Crystal & Space group & System & Method & Remark & Result \\
\hline
F-terminated β-Ga2O3(010) (11.6 F/nm²) & - & reaction Ga* + 3 F* + 2 Htfac(g) → Ga vacancy + GaF(tfac)2(g) + 2 HF(g) (tfac = trifluoroacetylacetonate) at a top Ga atom (originally bonded to 3 F and 2 O), 1.37 nm² surface cell & ωB97M-V//r2SCAN+rVV10 & r2SCAN+rVV10 missed its lab check on which materials etch; the surface is metastable, as it has a lower form & overall reaction energy per atom removed 3.76 eV \\
amorphous In-Ga oxide (In:Ga = 3:1) & - & O atom (bonded to 2 In and 1 Ga at 1.84 to 2.16 Å), defect-free, quenched sample 3 & HSE06 on r2SCAN geometries & such values missed their lab check; a learned potential made the glass & quadrupole coupling C_Q of ¹⁷O 5.55 MHz \\
gas-phase reaction [Mo(OH)4]2 → 2 Mo(OH)4 & - & - & ωB97M-V//PBE0-D3(BJ) & not checked against measurements; a ground state's spin is unsure & dissociation enthalpy at 298 K 185.8 kJ/mol; Gibbs energy of reaction at 298 K and 1 bar 120 kJ/mol; Gibbs energy of reaction at 500 K and 1 bar 75 kJ/mol; Gibbs energy of reaction at 700 K and 1 bar 32 kJ/mol \\
the Σ11 (554)/(-1-18)[1-10] asymmetric tilt grain boundary in fcc Cu & - & - & r2SCAN & may depend on the cell's size & shortest Cu-Cu distance 2.32 Å \\
low-cristobalite SiO2(101) (single-silanol coverage: 4.9 nm⁻²) & - & band of the Si-O stretch of OH bonded to Si (mixed with the bend of OH bonded to Si; motion of the slab's own bonds; 4 modes per cell) at the reacting site before the step O-H* + Ru(EtCp)(dmpd) → O-Ru(EtCp)* + Hdmpd (dmpd = 2,4-dimethylpentadienyl), cell area 1.6 nm² & PBEsol & not checked against measurements & infrared intensity (per cell, field normal to the surface) 300 km/mol \\
clean Rh(111) surface & - & surface Rh atom (bonded to 9 Rh, and to C of the adsorbate; 0.1 Å above the adsorbate-free surface's top heavy atom; one of 5 alike) beside the adsorbed product of the step W(CO)5* → W(CO)4* + CO* (earlier: W(CO)6 dissociates at its bond to CO), surface coverage 1.01 nm⁻² & r2SCAN on r2SCAN+rVV10 geometries & the product may have lower forms & Bader charge of Rh (ground state) 0.06 e; Bader charge of Rh (with the core hole, counting its charge) -0.07 e; range of the initial-state Rh 3d5/2 shifts over the like atoms (highest less lowest) 0.15 eV \\
monoclinic zirconium oxide & P2_1/c, #14 & Mo_Zr defect, N↑ − N↓ equivalent to 2 μB at q = 0 and 3 μB at q = -1 & r2SCAN & the host also self-traps holes; from an extrapolated curve; such barriers missed their lab check, and real ones can be far lower & classical capture barrier from the configuration-coordinate curves (hole capture at charge -1) 1.32 eV; Marcus capture barrier (hole capture at charge -1) 0.91 eV \\
gaseous Al(MeCp)Me2 & - & name: dimethyl(methylcyclopentadienyl)aluminium & binary-encounter-Bethe (BEB) theory on Hartree-Fock orbitals with an ωB97M-V threshold & not checked against measurements & total electron-impact ionization cross section at 8 eV 0.0104 Å²; total electron-impact ionization cross section at 10 eV 0.566 Å²; total electron-impact ionization cross section at 12 eV 1.54 Å²; total electron-impact ionization cross section at 15 eV 3.57 Å²; total electron-impact ionization cross section at 20 eV 8.46 Å²; total electron-impact ionization cross section at 30 eV 15.5 Å² \\
HfN (hafnium mononitride) & Fm-3m, #225 & tungsten diffusion via vacancies, Hf-site substitutional–vacancy pair, vacancy also on the Hf site & RPBE on r2SCAN geometries & not checked against measurements; activation energies built on it missed their lab check & migration barrier (in all three dimensions) 3.98 eV; top of the highest hop in which the guest moves (above the lowest guest-vacancy pair) 3.98 eV \\
Ta(HCl)(NH2)Cl3_ad on N-term. ε-TaN(10-11) & - & - & r2SCAN+rVV10//rev-vdW-DF2 & the same calculation in rev-vdW-DF2 missed its lab check & formation energy (against Ta(s), HCl(g), NH3(g) and H2(g)) -7.84 eV \\
amorphous mixed oxide of indium, gallium and zinc in the atomic proportions 5:1:3 & - & In atom (neighbours O at 2.10, 2.12, 2.13, 2.13 and 2.17 Å; nearest metal Zn at 2.94 Å; 2.32 Å from the defect) at an O vacancy (charge +2; the missing O was bonded to 2 In, 1 Ga and 1 Zn; nearest metals In at 2.3 Å, In at 2.3 Å, Zn at 2.5 Å, Ga at 2.9 Å and In at 3.3 Å) & LAK ΔSCF on r2SCAN geometries & not checked against measurements; a learned potential made the glass; the structure isn't a minimum in HSE06; includes a lasting rearrangement of the glass; without the cell's charged background, about 0.2 eV higher per unit of positive charge & core-level In 3d binding-energy shift (relative to its element's mean in the defect-free film) 0.29 eV \\
Ge (germanium) & - & C_i defect, ground-state configuration in each charge state & HSE06 & the spin is unsure & relaxation volume (charge 0) 12.6 Å³; slope of the formation energy with tensile biaxial strain in the (001) plane (charge 0, minimum over orientations) -150 meV/%; slope of the formation energy with tensile biaxial strain in the (001) plane (charge 0, maximum over orientations) 79 meV/%; slope of the formation energy with tensile strain under uniaxial stress along [110] (charge 0, minimum over orientations) -78 meV/%; slope of the formation energy with tensile strain under uniaxial stress along [110] (charge 0, maximum over orientations) 82 meV/% \\
O vacancy with added Cl near the interface of orthorhombic Hf0.5Zr0.5O2(100) on amorphous SiO2 & - & d = 0.7 Å from interface 1, in the o-Hf0.5Zr0.5O2 region & r2SCAN & one site in one model; shallow levels aren't counted & stable charge with the Fermi level at the VBM of orthorhombic Hf0.5Zr0.5O2 1 e; stable charge with the Fermi level at the CBM of orthorhombic Hf0.5Zr0.5O2 0.00 e \\
the gas-phase ion-pair formation e⁻ + FeCpCl → FeCl⁺ + Cp⁻ + e⁻ & - & - & r2SCAN-D4//ωB97X-D3(BJ) & not checked against measurements & thermochemical threshold energy at 0 K 10.08 eV \\
bare TiSi2 (001) substrate (C54 phase) & - & surface Si atom (bonded to Si and 3 Ti, and to C of the adsorbate; 0.1 Å above the adsorbate-free surface's top heavy atom) beside intact adsorbed CO, surface coverage 0.64 nm⁻² & r2SCAN+rVV10 & the thin slab distorts; the surface is metastable, as it has a lower form & bond length Si-Si 2.59 Å; shortest bond length Si-Ti 2.63 Å; longest bond length Si-Ti 2.77 Å; bond length Si-C (to the adsorbate) 1.91 Å \\
pyridine adsorbed on Si(100)-(2×1), with one F on each dimer atom & - & adsorbed as the whole molecule, 0.85 per square nanometre & r2SCAN+rVV10 & at best metastable, as a reacted form is lower in r2SCAN+rVV10 & deformation energy of the surface 1.69 eV; deformation energy of the adsorbate 0.05 eV; interaction energy of the deformed adsorbate and surface -2.40 eV; nonlocal dispersion term of the adsorption energy -0.37 eV \\